First-principles data

Al2ZnAgLa [Imm2, orthorhombic] by WC → density of states N(E) averaged over approximately EF ± 0.2 eV 0.482 states/eV per atom
TiCo2Si2 [I4/mmm, tetragonal] by r2SCAN meta-GGA → density of states N(E) averaged over approximately EF ± 0.2 eV 0.485 states/eV per atom
gallium arsenide [P63/mmc, hexagonal] by HSE06 hybrid DFT → density of states N(E) averaged over approximately EF ± 0.2 eV 0.308 states/eV per atom
Ta2Ir [I4/mmm] by r2SCAN meta-GGA → density of states N(E) averaged over approximately EF ± 0.2 eV 0.806 states/eV per atom, average band velocity magnitude at EF 5.401 10⁵ m/s, intraband plasma frequency ωp (isotropic average) 6.866 eV, intraband plasma energy for polarisation parallel to the basal plane 7.209 eV, c-axis Drude plasma frequency 6.123 eV, (ρλ)_avg over directions 6.883 10⁻¹⁶ Ω m²
TiAgAl6 [P4/mmm] by HSE06 hybrid DFT → density of states N(E) averaged over approximately EF ± 0.2 eV 0.475 states/eV per atom
TaNi5 [Cmmm] by DFT (PBEsol) → density of states N(E) averaged over approximately EF ± 0.2 eV 0.803 states/eV per atom, Voigt–Reuss–Hill shear modulus 101.5 GPa, E_VRH 266.5 GPa, Hill-averaged Poisson ratio 0.313, isotropic aggregate VP 5.687 km/s, speed of sound (shear waves, polycrystal) 2.969 km/s
GaCuNiLa [R3m, rhombohedral], +1.5% [1-100] uniaxial strain by DFT (PBEsol) → density of states N(E) averaged over approximately EF ± 0.2 eV 0.698 states/eV per atom, average band velocity magnitude at EF 3.972 10⁵ m/s, energy relative to the unstrained structure 1.439 meV atom⁻¹, uniaxial stress (tension positive) 1.693 GPa
TiPtZn [P-3m1] by r2SCAN meta-GGA → density of states N(E) averaged over approximately EF ± 0.2 eV 0.352 states/eV per atom, intraband plasma frequency ωp (isotropic average) 3.004 eV, intraband plasma energy for polarisation parallel to the basal plane 3.258 eV, c-axis Drude plasma frequency 2.418 eV, (ρλ)_avg over directions 24.01 10⁻¹⁶ Ω m², resistivity–mean free path product in the basal plane 20.64 10⁻¹⁶ Ω m²
lanthanum dibromide [R3m, rhombohedral], -1.2% equibiaxial strain in (0001) by r2SCAN+D3(BJ) (remark: doubtful: the average over energy may be far from the value at the Fermi level itself, and can even change the other way) → density of states N(E) averaged over approximately EF ± 0.2 eV 1.466 states/eV per atom
Zn2RuY2 [I4/mmm, tetragonal] by HSE06 hybrid DFT (remark: doubtful) → density of states N(E) averaged over approximately EF ± 0.2 eV 0.319 states/eV per atom
VNbTa2N4 [P4mm, tetragonal] by vdW-DF-cx (remark: not the ground state; doubtful) → density of states N(E) averaged over approximately EF ± 0.2 eV 0.574 states/eV per atom
Pb5Si3 [Cm, monoclinic], keeping the Sn5Si3 lattice by MS0 → density of states N(E) averaged over approximately EF ± 0.2 eV 0.088 states/eV per atom
MoWGe2Si2 [Cmmm] by LAK → density of states N(E) averaged over approximately EF ± 0.2 eV 0.079 states/eV per atom
VMgGe [P4/nmm, tetragonal], external pressure of 4 GPa by DFT-LDA → density of states N(E) averaged over approximately EF ± 0.2 eV 0.487 states/eV per atom
niobium monoxide [P4/nmm, tetragonal] by LDA (VWN) → density of states N(E) averaged over approximately EF ± 0.2 eV 0.705 states/eV per atom, average band velocity magnitude at EF 3.667 10⁵ m/s
FeSi [Pm-3m], +1% biaxial strain in the (111) plane by MS0 → density of states N(E) averaged over approximately EF ± 0.2 eV 0.081 states/eV per atom, energy relative to the unstrained structure 2.147 meV atom⁻¹, avg. in-plane stress (+ = tension) 3.490 GPa
TiMo3C4 [Cmmm, orthorhombic] by DFT (PBEsol) → density of states N(E) averaged over approximately EF ± 0.2 eV 0.497 states/eV per atom, Voigt–Reuss–Hill shear modulus 201.6 GPa, E_VRH 504.9 GPa, Hill-averaged Poisson ratio 0.252, isotropic aggregate VP 8.759 km/s, speed of sound (shear waves, polycrystal) 5.043 km/s
Co8Ru [I4/mmm, tetragonal] by DFT (PBEsol) (remark: doubtful: two programs disagree under PBEsol) → density of states N(E) averaged over approximately EF ± 0.2 eV 1.485 states/eV per atom, spin polarization near EF -29.09 %
ZrAl2N2 [R-3m, rhombohedral] by r2SCAN+rVV10 → density of states N(E) averaged over approximately EF ± 0.2 eV 0.219 states/eV per atom
CuAg2Pt3 [P-3m1, trigonal], +1% [11-20] uniaxial strain by HSE12s → density of states N(E) averaged over approximately EF ± 0.2 eV 0.308 states/eV per atom, energy relative to the unstrained structure 0.985 meV atom⁻¹, uniaxial stress (tension positive) 2.199 GPa
Dy2ScInO [P4/mmm] by DFT (PBEsol) (remark: doubtful) → density of states N(E) averaged over approximately EF ± 0.2 eV 3.296 states/eV per atom
CuAg2 [P4/mmm, tetragonal] by DFT (PBEsol) → density of states N(E) averaged over approximately EF ± 0.2 eV 0.282 states/eV per atom, intraband plasma frequency ωp (isotropic average) 8.652 eV, intraband plasma energy for polarisation parallel to the basal plane 8.671 eV, c-axis Drude plasma frequency 8.613 eV, (ρλ)_avg over directions 8.175 10⁻¹⁶ Ω m², resistivity–mean free path product in the basal plane 7.981 10⁻¹⁶ Ω m²
Sn2SrSb2 [R-3m, rhombohedral], keeping the SrAl2Sb2 lattice by r2SCAN meta-GGA → density of states N(E) averaged over approximately EF ± 0.2 eV 0.310 states/eV per atom
Mo3As [Pm-3n, cubic], keeping the Nb3As lattice by WC (remark: doubtful) → density of states N(E) averaged over approximately EF ± 0.2 eV 0.836 states/eV per atom